Calculated properties

polar orthorhombic HfO2 (space group 29) with a cation-site Te fraction of 6.25%, no applied stress, Hf30Te2O64 quasirandom supercell (one configuration), homogeneous reversal via polar-spacer layer interchange by DFT-LDA (remark: not checked against measurements) -> ΔEsw (switching barrier) 131.9 meV per formula unit, relative energy of the reversed state (initial state = 0, dopants not redistributed) 0.0 meV per formula unit, Ps along c (ΔP/2) 52.5 μC/cm²
single Co adatom on the Ru(0001) surface alloy with 25 at.% In in the outermost layer by transition-state theory on PBEsol (remark: not checked against measurements; the added element's arrangement is assumed; the prefactor is assumed, and may be tenfold off) -> single-path rate of place exchange between adatom and surface atom at 25 °C 6e-17 s⁻¹, single-path rate of place exchange between adatom and surface atom at 100 °C 3.7e-11 s⁻¹, single-path rate of place exchange between adatom and surface atom at 250 °C 0.00015 s⁻¹, single-path rate of place exchange between adatom and surface atom at 400 °C 0.66 s⁻¹
a-InGaZnO (In:Ga:Zn = 4:1:1), Ga atom (bonded to 4 O; 3.74 Å from the defect) at interstitial H (charge +1; as a hydroxyl; nearest metals Zn at 2.3 Å, In at 2.6 Å, Ga at 2.7 Å, In at 2.7 Å and In at 2.9 Å) by r2SCAN meta-GGA (remark: such values missed their lab check; a learned potential made the glass; includes a lasting rearrangement of the glass) -> ⁷¹Ga quadrupolar coupling constant C_Q -12.8 MHz, ηQ 0.63
ZnInGaO4 in R3m, ordered model by HSE06 hybrid DFT -> minimum principal value of the onsite force-constant tensor Φii of the gallium atom 17.1 eV/Å², intermediate principal value of the onsite force-constant tensor Φii of the gallium atom 20.3 eV/Å², on-site force constant of Ga along the stiffest direction 20.3 eV/Å²
Cu(110) surface carrying 11.2 adsorbed oxygen atoms per nm², with no termination before adsorption, removal of one surface atom as CuO(g), A = 0.72 nm² per surface cell by RPBE//r2SCAN+rVV10 (remark: not checked against measurements; a rebuilt layer, which a real surface needn't reach; an upper bound; r2SCAN+rVV10's magnetism here may be an artefact) -> removal energy at the easiest site found, with any ligands taken from the surface 4.65 eV
adsorbed XeF2 on a fluorinated α-Al2O3 (0001) surface carrying 15.3 bridging F atoms per nm², adsorbed as the whole molecule, 0.73 per square nanometre by rev-vdW-DF2//r2SCAN+rVV10 (remark: not checked against measurements) -> adsorption energy, defined as E(adsorbate/surface) − E(surface) − E(free adsorbate) -0.21 eV
gas-phase dissociative ionization e⁻ + ZnCl(hmds) → Zn(hmds)⁺ + Cl + 2 e⁻, hmds: bis(trimethylsilyl)amido by ωB97M-V//ωB97X-D3(BJ) (remark: not checked against measurements) -> Eth (thermochemical, 0 K) 11.95 eV
beta-Ga2O3 in C2/m, interstitial N, charge +1, spin 1, about Cs symmetry, nucleus: Ga with 5 O at 1.91 to 2.09 Å and 1 N at 2.04 Å, 2.04 Å from the atom with the most spin, mean of 2 alike by DD-PBE0 on HSE06 geometries -> local spin population from Voronoi analysis 0.037 electrons
gas-phase reaction SbEt3 + NH3 → SbEt2(NH2) + C2H6 by r2SCAN-D4//PBE0-D3(BJ) (remark: not checked against measurements; the barrier from the reactants' complex may be much higher) -> ΔH^‡ at 298 K for one step, referenced to isolated reactants 181.4 kJ mol⁻¹
YF4(OH)(H2O)2²⁻ ion in water solution, pentagonal bipyramid, spin multiplicity 1 by ωB97M-V/SMD//B3LYP-D4 with no outer waters -> Y–F Wiberg bond index (min) 0.40, largest Y–F Wiberg bond order 0.53, Wiberg index for the yttrium–hydroxide bond 0.56, lowest Y–O(H2O) WBI 0.17, highest WBI among the Y–H2O bonds 0.18
P substituting for one Si atom at a depth of 0.5 Å in Si/Ti-terminated C54-TiSi2(131), cell edges a₀ < b₀ < c₀ by RPBE on rescaled rev-vdW-DF2 geometries (remark: the same calculation in rev-vdW-DF2 missed its lab check on pure metals) -> substitution energy E_sub with PH3 gas minus 3/2 H2 as the P reservoir and solid Si as the Si reservoir -0.41 eV, segregation energy E_seg with respect to the same type of site at a depth of 4.6 Å (negative if this site is favoured) -0.16 eV
substrate-free ZrO2 film with a thickness of 6 cation layers, cut parallel to the (001) plane of the polar Pca21 crystal, polar axis [001], 1 HCl added to each side of the 27 Å² surface cell, positive and negative refer to the as-cut polarization by one-shot HSE06 on r2SCAN+rVV10 orbitals and geometries (remark: not checked against measurements; the film left that phase as it relaxed, and what it became depends on the search; sensitive to the arrangement of H; the k-mesh can miss a band edge) -> ionization energy (IE) of the surface toward which the polarization points 7.94 eV, ionization potential of the negatively polarized surface 8.20 eV, electron affinity (positive polarization face) 2.81 eV, Eea (negatively polarised face) 3.07 eV, calculated VBM–CBM gap (counting any surface states) 5.13 eV